Computed values

[ωB97M-V//ωB97X-D3(BJ)] the gas-phase ion-pair formation e⁻ + Si2HCl5 → SiHCl2SiCl2⁺ + Cl⁻ + e⁻, parent molecule: pentachlorodisilane (remark: not checked against measurements): thermochemical threshold at 0 K = 8.43 eV
[ωB97X-D3(BJ)] reactant adduct of the vapor-phase abstraction step GaF3 + H → GaF2 + HF, in the doublet electronic state: length of the Ga–F bond that is cleaved in the reaction = 1.73 Å, MBO of the Ga–F bond that breaks in the reaction = 1.05, H–F separation for the bond created by the reaction = 2.86 Å, H-F MBO (bond formed on reaction) = 0.00
[ωB97X-D3(BJ)] gas-phase reaction WF6 + C6H5OH → W(OC6H5)F5 + HF, second reactant: a molecular model of a phenolic hydroxyl; surface modeled: an oxidised carbon mask, or a resist: molar activation entropy from infinitely separated reactants along the singlet reaction path at 1 bar and 298 K = -168.6 J/(mol K), ΔZPVE from the separated reactants to the singlet TS = -3.1 kJ mol⁻¹
[HSE] Si on Mo's site in free-standing monolayer 2H-MoS2 (remark: such sites, shapes and spins missed their lab check): Bader charge of the Si atom in charge state -1 = 2.47 e, M_tot (spin only, q = -2) = 0.0 μ_B, nearest-neighbor Si–S distance in charge state -2 = 2.30 Å, Bader charge of the Si atom in charge state -2 = 2.47 e
[ωB97M-V/SMD//B3LYP-D4] the aqueous oxidation of the Si-Si bond of Si(SiH3)2(OH)-SiH3 (a cluster model of silicon) by peracetic acid with HF, 3 further explicit waters, etchant at 1 mol/L, its parts already together, multistep oxidation (remark: this method missed its lab check): in vacuo electronic energy contribution to the free energy of activation at 25 °C = 58.7 kJ mol⁻¹, implicit solvation term in ΔG‡ (25 °C) = -31.9 kJ mol⁻¹, ΔZPE term of the free-energy barrier ΔG‡ at 25 °C = 3.6 kJ mol⁻¹, ΔH_therm contribution to ΔG‡(25 °C) = -2.5 kJ mol⁻¹, −TΔ‡S (25 °C) = 60.1 kJ mol⁻¹
[rev-vdW-DF2] unmodified copper (111), ordered monolayer of the carboxylic acid C11H5F17O2 (R-COOH → RCOO* + ½ H2, R = 1H,1H,2H,2H-perfluorodecyl), molecular coverage 2.6 nm⁻², 1 per periodic cell (remark: this kind of calculation missed its lab check): molecular layer thickness, taken as the vertical distance from the uncoated surface's top atom to the layer's top atom, H not counted = 12.9 Å
[RPBE on rescaled r²SCAN geometries] MoSi2 in I4/mmm, suspended (110)-oriented film, 1.81 nm in thickness,, 8 atomic layers thick, top surface covered by an ordered fluorine overlayer at 5.6 atoms nm⁻², T = 300 K, current ∥ [1-10] (remark: not checked against measurements): Sharvin conductance per unit width with E_F shifted by -0.2 eV = 8.25 G₀/nm, Sharvin conductance per unit width with E_F shifted by -0.1 eV = 6.67 G₀/nm, Sharvin conductance per unit width with E_F shifted by +0.1 eV = 6.04 G₀/nm, Sharvin conductance per unit width with E_F shifted by +0.2 eV = 6.48 G₀/nm
[transition-state theory on optB88-vdW//r²SCAN+rVV10 (no better than guessing on published processes)] amorphous WO3 with 4.1 OH per nm² (a model of tungsten's native oxide) versus methylated amorphous SiO2 (a model of SiOCH), with 2.8 Si-CH3 and 1.4 OH per nm², initial uptake of bis(ethylcyclopentadienyl)ruthenium after the inhibitor trimethoxy(propyl)silane (100 Pa; a layer with a one-molecule gap in each cell wherever it stays), at 10 Pa precursor (remark: r2SCAN+rVV10 missed its lab check on sticking probabilities; first steps on ideal surfaces, not a film's selectivity; one patch of a glass that a learned potential made; the slab may have a lower form; this approach missed its lab check on selectivity; uptake on SiOCH may be too high; uptake on oxidised W is rough): log10 of the uptake rate ratio, surface-oxidized W versus SiOCH, 250 °C = 8.6, log10 of the uptake rate ratio, surface-oxidized W versus SiOCH, 350 °C = 7.3
[LDA] a 4-layer stack of GaSe in AbbA BccB AbbA BccB stacking, sites lettered from the bottom, anions in capitals (remark: not checked against measurements): a (constrained to the monolayer lattice constant a_ML) = 3.706 Å, change in electrostatic potential from the bottom vacuum to the top vacuum = -30.6 mV, vertical electric polarisation P_2D (upwards taken as positive) = -0.271 pC/m
[ωB97M-V//r²SCAN+rVV10] AlMe2Cl adsorbed on fluorinated wurtzite ZnO(0001), with 5.6 bridging F per nm², coverage 0.92 per nm², reacted: split into AlC2H6 (on F and Zn) and Cl (on Zn), 1 Al-Cl bond opened (remark: not checked against measurements; the slab has an unscreened polarization field; counts from the monomer, though the vapour can be largely dimers; other products may be lower): adsorption energy of the reacted state relative to the gas-phase molecule (negative if exothermic) = -3.42 eV
[CCSD(T)//ωB97X-D3(BJ)] gas-phase dissociative ionization e⁻ + InMe(nPr) → In(nPr)⁺ + CH3 + 2 e⁻ (remark: not checked against measurements): thermochemical threshold at 0 K = 8.04 eV
[a collision-limit estimate on PBE0-D3(BJ)] gas-phase reaction Pd(iPr-amd)2 → Pd(iPr-amd) + iPr-amd, iPr-amd: N,N'-diisopropylacetamidinato (remark: not checked against measurements): common logarithm of an upper bound on the high-pressure-limit rate constant in s⁻¹ at 200 °C = -11.8, common logarithm of an upper bound on the high-pressure-limit rate constant in s⁻¹ at 300 °C = -5.9, common logarithm of an upper bound on the high-pressure-limit rate constant in s⁻¹ at 400 °C = -1.7
[r²SCAN] amorphous InGaZnO4 with a low mass density of 5.24 g cm⁻³, O atom (bonded to 1 Ga and 2 Zn; 3.55 Å from the defect) at interstitial H (charge +1; as a hydroxyl; nearest metals Ga at 2.3 Å, Zn at 2.6 Å, In at 2.6 Å, Zn at 3.1 Å and Zn at 3.4 Å) (remark: not checked against measurements; a learned potential made the glass; without the cell's charged background, about 0.2 eV higher per unit of positive charge; with the core hole its sign may differ): O 1s binding energy shift without final-state effects, relative to the O average in the defect-free film = -0.27 eV, initial-state oxygen 1s core-electron binding energy minus that of the same atom without the defect = 0.28 eV
[HSE] regular Hf-O bond near the interface of monoclinic HfO2(001) on amorphous SiO2, 0.3 Å into the monoclinic HfO2 from interface 1, total charge 0, reaction: Hf-O + H2 → Hf-H + H-O (remark: one path at one site in one model; not checked against measurements): formation energy of the initial state from the neutral site and gas-phase H2 = 0.10 eV, transition-state energy relative to the isolated neutral site and gas-phase H2 = 1.77 eV, final-state energy relative to the isolated neutral site and gas-phase H2 = 1.16 eV
[rev-vdW-DF2//r²SCAN+rVV10] bare W(110) slab, reaction RuCp2 → Ru(C5H5)* + C5H5* (RuCp2 = bis(cyclopentadienyl)ruthenium), 1.13 nm² surface unit cell (remark: not checked against measurements): reaction energy with the products still adsorbed, referenced to the separated reactants = -4.39 eV
[ωB97X-D3(BJ)] gas-phase protolysis MoO2Cl2 + HN(CH3)2 → MoO2(N(CH3)2)Cl + HCl: molar activation entropy from infinitely separated reactants along the singlet reaction path at 1 bar and 298 K = -162.7 J/(mol K), ΔZPVE from the separated reactants to the singlet TS = -11.4 kJ mol⁻¹
[PBE0-D3(BJ)] the gas-phase reaction CH2CHC(O)CHCHCCH → CHCCHCHCO + CH2CH (remark: not checked against measurements): Δ_rH(298 K) = 348.7 kJ mol⁻¹, reaction entropy at 298 K and 1 bar = 192 J/(mol K)
[r²SCAN] monoclinic HfO₂ in P2₁/c, No. 14, Tc dopant on a Hf site, charge-state-specific ground-state geometry (remark: not checked against measurements): V_rel (q = +1, E_F = VBM) = -5.9 Å^3, relaxation volume ΔV_rel of the +1 charge state, Fermi energy at the conduction band edge = -5.0 Å^3
[RPBE//rev-vdW-DF2] NH2 adsorbed on Ru(0001) precovered with 1.3 chd per nm², 1.59 nm² cell, chd: 1,3-cyclohexadiene (remark: the same calculation in rev-vdW-DF2 missed its lab check on clean surfaces; the search may have missed a lower arrangement of the layer): ΔE_form (ref. NH3(g) and H2(g)) = -0.05 eV
[rev-vdW-DF2] layer of adsorbed OH on Ni/Si-terminated NiSi(010) (lattice parameters b < a < c), 1.16 nm² surface supercell (remark: the surface itself rearranges; lies above a mixture of thinner and denser layers in rev-vdW-DF2): eΦ at an adsorbate coverage of 9.5 per nm² = 4.75 eV, mean Bader charge per adsorbate at 9.5 per nm² = -0.77 e
[one-shot HSE06 on r²SCAN+rVV10 orbitals and geometries] a free-standing (100) film of 5 cation layers cut from antipolar orthorhombic (Pbca) ZrO2, indexed on a 10.1 × 5.3 × 5.1 Å cell, bare (remark: not checked against measurements; it may have no barrier to the lower form; only metastable): γ_surf (mean of both faces) = 1.8 J m⁻², energy with respect to the bulk monoclinic (P21/c) phase = 660.8 meV per cation
[B2GP-PLYP-D3(BJ)//ωB97X-D3(BJ)] the gas-phase dissociation OsOF4 → OsF4 + O (remark: not checked against measurements; a ground state's spin is unsure): ΔE_diss(0 K) = 5.09 eV
[HSE] Si, selenium–vacancy pair (V_Si–Se_Si), q = 0, S = 1, approx. C3v (remark: such values missed their lab check; the ground state is unsure; not corrected for spin contamination): ZFS parameter D (spin-spin only) = 726 MHz, magnitude of the zero-field splitting parameter E (spin-spin contribution only) = 0.00 MHz
[r²SCAN] CuMg2 in Fddd, a shortest, b intermediate, c longest (remark: not checked against measurements): G/A (ballistic) across (111) = 0.563 ×10¹⁵ S/m², average Sharvin conductance per unit area over all plane orientations = 0.534 ×10¹⁵ S/m²
[harmonic transition-state theory on optB88-vdW//rev-vdW-DF2] reaction EtCpH* → (EtCp)* + H* on Si-terminated IrSi(011) (axes b < a < c), EtCpH: 1-ethylcyclopentadiene (remark: the same calculation in rev-vdW-DF2 missed its lab check on barriers): log₁₀ of the forward rate constant k_f (s⁻¹) at 200 °C = 5.6, log₁₀ of the forward rate constant k_f (s⁻¹) at 300 °C = 6.9, log₁₀ of the forward rate constant k_f (s⁻¹) at 400 °C = 7.9, log₁₀(k_−1/s⁻¹), reverse step, per site with θ = 1 for each reacting adsorbate, T = 300 °C = 8.0, log10 of the reaction probability per gas-surface collision at 300 °C = 0.0
[binary-encounter-Bethe (BEB) theory on Hartree-Fock orbitals with an ωB97M-V threshold] gaseous SiFCl2Br, name: bromodichlorofluorosilane (remark: not checked against measurements): total electron-impact ionization cross section Q_ion(100 eV) = 12.0 Å², total electron-impact ionization cross section Q_ion(200 eV) = 9.53 Å², total electron-impact ionization cross section Q_ion(500 eV) = 5.59 Å², total electron-impact ionization cross section Q_ion(1000 eV) = 3.38 Å²
[HSE] beta-Si3N4 in P63/m, antimony incorporated on the silicon sublattice (Sb_Si), most stable geometry for each charge state (remark: not checked against measurements): lowest principal value of the force dipole tensor at defect charge q = +1, Fermi level at the top of the valence band (positive when it dilates the crystal) = 14.3 eV, middle eigenvalue of the elastic dipole tensor, charge state +1, E_F at the valence band maximum (positive for lattice expansion) = 16.0 eV, highest elastic dipole principal value for the defect with charge +1, Fermi level at the top of the valence band (expansion positive) = 16.1 eV
[rev-vdW-DF2] Ru(C6H6)(chd) adsorbed on Al-terminated RuAl(100), chd: 1,3-cyclohexadiene (remark: this method missed its lab check on binding energies): harmonic free energy of adsorption at 10 Pa and 200 °C = 0.70 eV, harmonic free energy of adsorption at 10 Pa and 300 °C = 0.97 eV, harmonic free energy of adsorption at 10 Pa and 400 °C = 1.23 eV
[r²SCAN] monoclinic Ga2O3, vacancy–germanium defect pair (V_Ga–Ge_Ga), Ga site (4 × O, 1.84–1.87 Å), q = -2 (remark: such values missed their lab check, which had only other elements): initial-state chemical shift of the Ga 2p binding energy with respect to the defect-free host, averaged over 3 atoms located 2.8 Å from the center of the defect = -0.62 eV, initial-state Ga 2p core-level shift ΔE_B with respect to the perfect crystal for the atom at 2.9 Å from the defect centre = -0.62 eV, initial-state chemical shift of the Ga 2p binding energy with respect to the defect-free host, averaged over 3 atoms located 3.4 Å from the center of the defect = -0.56 eV, initial-state chemical shift of the Ga 2p binding energy with respect to the defect-free host, averaged over 2 atoms located 5.0 Å from the center of the defect = -0.88 eV
[RPBE] Σ9 (111)/(-1-15)[1-10] asymmetric tilt grain boundary in rock-salt TaC (remark: not checked against measurements): σ_GB (grain boundary energy) = 1.834 J m⁻²
[r²SCAN] a-InZnO (In:Zn = 1:3), In atom (bonded to 6 O; 2.58 Å from the defect) at interstitial H (charge -1; as a hydroxyl; nearest metals Zn at 2.2 Å, Zn at 2.3 Å, In at 2.5 Å, In at 2.6 Å and In at 2.6 Å) (remark: not checked against measurements; a learned potential made the glass; it may ionize in a larger cell; metals trap two of the electrons, and in HSE06 such forms are almost never as stable as charge +1; includes a lasting rearrangement of the glass; without the cell's charged background, about 0.2 eV higher per unit of positive charge; with the core hole its sign may differ): In 1s binding energy shift without final-state effects, relative to the In average in the defect-free film = -0.07 eV, initial-state indium 1s core-electron binding energy minus that of the same atom without the defect = -0.04 eV
[PBEsol on rescaled r²SCAN geometries] Mo in Im-3m, free-standing [100] NW (diameter 0.62 nm), 6-atom repeat unit (remark: this method missed its lab check on elements' work functions): work function Φ = 3.72 eV